r2SCANh gives tetragonal barium strontium titanium oxide BaSrTi2O6 (I4mm, No. 107) a net magnetic moment μ of 0.00 μ_B/atom.
DFT (r2SCAN) gives CsCl-type LaTl (Pm-3m, No. 221) a net magnetic moment μ of 0.00 μ_B/atom.
r2SCAN+rVV10 gives tetragonal indium tin telluride In2SnTe (P4/nmm, No. 129) a net magnetic moment μ of 0.00 μ_B/atom.
DFT (r2SCAN) gives rhombohedral Ti4C2ON (R-3m, No. 166) a net magnetic moment μ of 0.00 μ_B/atom.
r2SCANh gives rhombohedral lutetium scandium tungsten nitride LuSc15W16N48 (R3, No. 146) a net magnetic moment μ of 0.00 μ_B/atom.
DFT (r2SCAN) gives tetragonal CuBe4Cd3Sn8P16 (I-4, No. 82) a net magnetic moment μ of 0.00 μ_B/atom.
r2SCAN+rVV10 predicts that orthorhombic Tl2Ag2GeTe4 (Ibam, No. 72) has a net magnetic moment μ of 0.00 μ_B/atom.
DFT (r2SCAN) gives hexagonal zirconium tantalum aluminum carbide ZrTa2AlC2 (P63/mmc, No. 194) a net magnetic moment μ of 0.00 μ_B/atom.
DFT (r2SCAN) gives monoclinic silver oxide AgO (P21/c, No. 14) a net magnetic moment μ of 0.00 μ_B/atom.
r2SCAN+rVV10 predicts that CuCd2AlSe4 (I-4) has a net magnetic moment μ of 0.00 μ_B/atom.
DFT (r2SCAN) gives hexagonal Mg7Ga4 intermetallic (P-6m2, No. 187) a net magnetic moment μ of 0.00 μ_B/atom.
r2SCAN+rVV10 predicts that Y12Ni6In (Im-3) (remark: the magnetic order is undecided) has a net magnetic moment μ of 0.10 μ_B/atom.